Relaxed structures from a DFT study of the reaction PH2* + H* → PH* + H2(g) (elimination from an adsorbed fragment; the group's H leaves with the other site's H) at two bonded surface atoms (Ge-PH2 and Ge-H) on otherwise H-covered Ge(110)

They can include metastable forms and reference structures, such as a clean host or a free molecule. Learned potentials proposed many of the starting structures, and made any amorphous part.

A slab (Ge60H25P), relaxed in r2SCAN+rVV10 with the first 24 atoms held:
86
Lattice="12.0007 0 0 0 11.3144 0 0 0 27.5" pbc="T T F"
H 0 0.889 6
H 4 0.889 6
H 8.001 0.889 6
H 2 3.354 6
H 6 3.354 6
H 10.001 3.354 6
H 0 6.546 6
H 4 6.546 6
H 8.001 6.546 6
H 2 9.011 6
H 6 9.011 6
H 10.001 9.011 6
Ge 0 0 7.257
Ge 4 0 7.257
Ge 8.001 0 7.257
Ge 2 4.243 7.257
Ge 6 4.243 7.257
Ge 10.001 4.243 7.257
Ge 0 5.657 7.257
Ge 4 5.657 7.257
Ge 8.001 5.657 7.257
Ge 2 9.9 7.257
Ge 6 9.9 7.257
Ge 10.001 9.9 7.257
Ge 0.001 1.416 9.236
Ge 4 1.414 9.237
Ge 8 1.416 9.235
Ge 2.001 2.829 9.236
Ge 5.999 2.828 9.235
Ge 10.001 2.828 9.236
Ge 0.002 7.073 9.235
Ge 4.001 7.071 9.242
Ge 7.999 7.074 9.234
Ge 2.001 8.484 9.237
Ge 6 8.484 9.236
Ge 10.002 8.481 9.233
Ge 2.001 4.246 11.226
Ge 5.999 4.243 11.226
Ge 9.999 4.251 11.222
Ge 0.001 5.662 11.228
Ge 4.001 5.663 11.244
Ge 7.998 5.662 11.226
Ge 2.001 9.895 11.231
Ge 6 9.897 11.228
Ge 10.003 9.894 11.224
Ge 0 11.312 11.223
Ge 3.999 11.311 11.226
Ge 8.004 11.307 11.22
Ge 3.999 1.409 13.218
Ge 8.01 1.411 13.205
Ge 11.994 1.421 13.207
Ge 2 2.822 13.209
Ge 6.007 2.811 13.202
Ge 10 2.837 13.21
Ge 0 7.073 13.225
Ge 3.999 7.078 13.25
Ge 7.999 7.072 13.222
Ge 1.997 8.492 13.236
Ge 6.001 8.489 13.228
Ge 10 8.486 13.222
Ge 11.99 0.007 15.182
Ge 1.999 4.248 15.18
Ge 6.005 4.231 15.173
Ge 10.001 4.256 15.191
Ge 0.002 5.639 15.193
Ge 4.01 5.621 15.215
Ge 7.995 5.633 15.188
Ge 1.981 9.935 15.201
Ge 6.005 9.934 15.19
Ge 10 9.924 15.189
Ge 3.993 11.302 15.198
Ge 8.005 11.312 15.183
H 4.001 0.893 16.445
H 8.008 0.9 16.432
H 11.982 0.907 16.433
H 6.003 3.348 16.437
H 2.004 3.359 16.441
H 10.001 3.355 16.44
H 0.009 6.53 16.45
H 7.989 6.526 16.445
H 10.004 9.034 16.447
H 1.952 9.054 16.458
H 6.031 9.05 16.451
P 3.952 6.807 17.242
H 5.368 6.862 17.36
H 3.868 5.599 17.991

A slab (Ge60H23P), relaxed in r2SCAN+rVV10 with the first 24 atoms held:
84
Lattice="12.0007 0 0 0 11.3144 0 0 0 27.5" pbc="T T F"
H 0 0.889 6
H 4 0.889 6
H 8.001 0.889 6
H 2 3.354 6
H 6 3.354 6
H 10.001 3.354 6
H 0 6.546 6
H 4 6.546 6
H 8.001 6.546 6
H 2 9.011 6
H 6 9.011 6
H 10.001 9.011 6
Ge 0 0 7.257
Ge 4 0 7.257
Ge 8.001 0 7.257
Ge 2 4.243 7.257
Ge 6 4.243 7.257
Ge 10.001 4.243 7.257
Ge 0 5.657 7.257
Ge 4 5.657 7.257
Ge 8.001 5.657 7.257
Ge 2 9.9 7.257
Ge 6 9.9 7.257
Ge 10.001 9.9 7.257
Ge 0.001 1.415 9.235
Ge 4.001 1.414 9.236
Ge 8 1.416 9.235
Ge 2.001 2.826 9.233
Ge 5.999 2.829 9.236
Ge 10.001 2.829 9.237
Ge 0.001 7.074 9.235
Ge 4 7.074 9.24
Ge 8 7.074 9.235
Ge 2 8.485 9.238
Ge 6.001 8.485 9.238
Ge 10 8.484 9.236
Ge -0.001 -0.001 11.225
Ge 4.001 0.001 11.229
Ge 8 0.001 11.227
Ge 2 4.247 11.224
Ge 6.002 4.245 11.227
Ge 10 4.25 11.225
Ge 0.002 5.662 11.23
Ge 4 5.658 11.238
Ge 7.999 5.664 11.228
Ge 2.002 9.898 11.232
Ge 5.998 9.897 11.231
Ge 10.001 9.899 11.226
Ge 4 1.417 13.219
Ge 8.005 1.425 13.211
Ge 11.996 1.421 13.21
Ge 1.998 2.828 13.226
Ge 6 2.83 13.215
Ge 10.002 2.839 13.215
Ge 0.001 7.073 13.226
Ge 3.996 7.073 13.239
Ge 8.001 7.077 13.223
Ge 1.998 8.488 13.237
Ge 6.002 8.491 13.236
Ge 9.999 8.492 13.225
Ge 8.009 0.006 15.185
Ge 11.998 0.004 15.186
Ge 1.998 4.217 15.226
Ge 6.007 4.259 15.187
Ge 10 4.262 15.193
Ge 0.014 5.626 15.203
Ge 8.002 5.647 15.192
Ge 1.997 9.937 15.196
Ge 6.013 9.934 15.198
Ge 10.003 9.929 15.192
Ge 4.006 11.308 15.196
Ge 3.99 5.63 15.254
H 4 0.902 16.44
H 8.013 0.904 16.436
H 11.997 0.91 16.432
H 6.022 3.361 16.438
H 9.989 3.36 16.441
H 7.998 6.543 16.445
H 11.998 6.537 16.446
H 9.999 9.038 16.448
H 1.98 9.051 16.456
H 6.034 9.05 16.457
P 4.097 6.914 17.168
H 2.678 6.909 17.315

A slab (Ge60H23P), relaxed in r2SCAN+rVV10 with the first 24 atoms held:
84
Lattice="12.0007 0 0 0 11.3144 0 0 0 27.5" pbc="T T F"
H 0 0.889 6
H 4 0.889 6
H 8.001 0.889 6
H 2 3.354 6
H 6 3.354 6
H 10.001 3.354 6
H 0 6.546 6
H 4 6.546 6
H 8.001 6.546 6
H 2 9.011 6
H 6 9.011 6
H 10.001 9.011 6
Ge 0 0 7.257
Ge 4 0 7.257
Ge 8.001 0 7.257
Ge 2 4.243 7.257
Ge 6 4.243 7.257
Ge 10.001 4.243 7.257
Ge 0 5.657 7.257
Ge 4 5.657 7.257
Ge 8.001 5.657 7.257
Ge 2 9.9 7.257
Ge 6 9.9 7.257
Ge 10.001 9.9 7.257
Ge 0.003 1.424 9.234
Ge 3.996 1.421 9.234
Ge 7.997 1.43 9.225
Ge 5.992 2.835 9.232
Ge 10.001 2.831 9.233
Ge 0.008 7.065 9.231
Ge 7.999 7.069 9.233
Ge 2.004 8.48 9.235
Ge 5.997 8.477 9.235
Ge 10.003 8.469 9.224
Ge 2.002 2.843 9.26
Ge 3.997 7.057 9.26
Ge 8.01 0.002 11.197
Ge 5.995 4.246 11.224
Ge 10.002 4.242 11.226
Ge 0.003 5.655 11.224
Ge 7.999 5.658 11.226
Ge 1.998 9.906 11.215
Ge 6.01 9.909 11.212
Ge 9.99 9.896 11.196
Ge 4.002 11.308 11.214
Ge 11.989 11.302 11.208
Ge 2.003 4.232 11.296
Ge 3.997 5.673 11.299
Ge 4.039 1.372 13.226
Ge 8.029 1.388 13.199
Ge 11.975 1.363 13.222
Ge 6.035 2.786 13.174
Ge 10.01 2.825 13.216
Ge 7.991 7.08 13.213
Ge 11.967 7.114 13.174
Ge 1.965 8.524 13.225
Ge 6.021 8.533 13.225
Ge 9.974 8.512 13.199
Ge 2.003 2.713 13.253
Ge 3.996 7.175 13.269
Ge 6.012 4.219 15.115
Ge 1.961 4.283 15.105
Ge 4.004 5.568 15.085
Ge 11.992 5.687 15.116
Ge 8.014 0 15.2
Ge 10.011 4.277 15.172
Ge 7.989 5.631 15.169
Ge 1.99 9.925 15.214
Ge 6.023 9.926 15.219
Ge 9.988 9.9 15.2
Ge 4.01 11.285 15.214
Ge 11.98 11.287 15.218
H 3.999 0.902 16.442
H 8.034 0.925 16.431
H 11.964 0.903 16.445
H 5.984 3.348 16.386
H 10.041 3.401 16.438
H 7.955 6.506 16.435
H 0.03 6.553 16.388
H 2.001 8.996 16.443
H 6.038 8.999 16.449
H 9.969 8.974 16.431
P 2.905 5.055 17.141
H 3.871 4.035 17.374

A slab (Ge60H23P), relaxed in r2SCAN+rVV10 with the first 24 atoms held:
84
Lattice="12.0007 0 0 0 11.3144 0 0 0 27.5" pbc="T T F"
H 0 0.889 6
H 4 0.889 6
H 8.001 0.889 6
H 2 3.354 6
H 6 3.354 6
H 10.001 3.354 6
H 0 6.546 6
H 4 6.546 6
H 8.001 6.546 6
H 2 9.011 6
H 6 9.011 6
H 10.001 9.011 6
Ge 0 0 7.257
Ge 4 0 7.257
Ge 8.001 0 7.257
Ge 2 4.243 7.257
Ge 6 4.243 7.257
Ge 10.001 4.243 7.257
Ge 0 5.657 7.257
Ge 4 5.657 7.257
Ge 8.001 5.657 7.257
Ge 2 9.9 7.257
Ge 6 9.9 7.257
Ge 10.001 9.9 7.257
Ge 0 1.417 9.242
Ge 3.993 1.416 9.237
Ge 7.998 1.409 9.236
Ge 5.997 2.822 9.227
Ge 9.998 2.825 9.236
Ge 0.002 7.063 9.236
Ge 3.999 7.083 9.223
Ge 8.006 7.077 9.237
Ge 1.992 8.487 9.237
Ge 6 8.485 9.236
Ge 10.015 8.486 9.239
Ge 1.998 2.832 9.256
Ge 3.978 0.001 11.229
Ge 6.002 4.237 11.213
Ge 10.005 4.233 11.23
Ge 0.003 5.652 11.228
Ge 3.999 5.66 11.199
Ge 8.004 5.65 11.22
Ge 1.98 9.903 11.23
Ge 5.978 9.891 11.236
Ge 10.017 9.899 11.235
Ge 8.005 11.279 11.209
Ge 0.009 0.042 11.262
Ge 2.01 4.245 11.267
Ge 6.053 2.745 13.147
Ge 4.016 1.403 13.231
Ge 8.052 1.365 13.191
Ge 10.014 2.826 13.229
Ge 11.965 7.046 13.226
Ge 3.928 7.091 13.183
Ge 7.975 7.068 13.208
Ge 1.935 8.498 13.23
Ge 5.974 8.468 13.235
Ge 9.985 8.479 13.224
Ge 0.069 1.485 13.268
Ge 2.107 2.936 13.359
Ge 3.937 5.42 14.949
Ge 5.989 4.161 15.093
Ge 0 0.003 15.207
Ge 9.937 4.28 15.179
Ge 7.924 5.63 15.164
Ge 11.962 5.624 15.197
Ge 1.99 9.917 15.21
Ge 6 9.9 15.203
Ge 10.01 9.914 15.191
Ge 4.004 11.285 15.201
Ge 8.003 11.283 15.183
Ge 1.655 3.894 15.715
H 4.004 0.874 16.449
H 7.991 0.886 16.42
H 5.919 3.319 16.38
H 9.927 3.379 16.43
H 7.862 6.497 16.434
H 11.831 6.582 16.4
H 1.995 9.004 16.45
H 10.021 9.025 16.449
H 11.979 0.852 16.491
H 6.01 9.002 16.455
P 2.967 5.497 16.984
H 3.901 4.564 17.522
